When a monoclinic CuNbO₃(010) slab in P2₁/c, No. 14 (outermost layer 2 O, subsurface O) is calculated with DFT (r2SCAN), the mean in-plane tensile surface stress is 0.9 N/m.
We ran DFT (r2SCAN) on a cubic Cu₆SnWSe₈(110) slab in F4̄3m, No. 216 (outermost layer a half layer of Cu₄Se₄, subsurface Cu₂SnWSe₄) and found that its surface energy is 0.29 J/m².